crystal	symmetry	theory	result
Rh2Pd5Au6Hg2Cd12	Cmmm	DFT (r2SCAN)	minimum directional plasma frequency 5.78 eV; largest principal value of the plasma frequency tensor 6.30 eV; vF (rms) 9.00 10⁵ m/s; electron mean free path–resistivity product λρ_0 12.7 10⁻¹⁶ Ω m²; best-axis ρλ product 10.8 10⁻¹⁶ Ω m²; ρλ along the worst axis 17.4 10⁻¹⁶ Ω m²
UZr₂C₃	C2/m	DFT (r2SCAN)	minimum directional plasma frequency 2.78 eV; largest principal value of the plasma frequency tensor 3.08 eV; ωp,a 3.00 eV; ωp,b 2.86 eV; ωp,c 2.80 eV; vF (rms) 2.96 10⁵ m/s
pentatungsten trisilicide	P4/nmm	DFT (r2SCAN)	minimum directional plasma frequency 1.81 eV; largest principal value of the plasma frequency tensor 3.15 eV; ωp,a 3.15 eV; ωp,b 3.15 eV; ωp,c 1.81 eV; vF (rms) 3.87 10⁵ m/s
TaIr₂	Pnma	DFT (r2SCAN)	minimum directional plasma frequency 2.32 eV; largest principal value of the plasma frequency tensor 4.63 eV; ωp,a 3.85 eV; ωp,b 4.63 eV; ωp,c 2.32 eV; vF (rms) 4.15 10⁵ m/s
Ni₇Si	Fm3̄m	DFT-PBEsol	minimum directional plasma frequency 3.69 eV; largest principal value of the plasma frequency tensor 3.69 eV; ωp,a 3.69 eV; ωp,b 3.69 eV; ωp,c 3.69 eV; vF (rms) 1.97 10⁵ m/s